Simulation summary

GGA-PBEsol predicts that the PtCoSi4 (11-20) surface [R-3m] (3.9-Å-thick slab) has a mean density of states in a window of roughly ±0.2 eV centred on E_F of 0.425 states/eV per atom.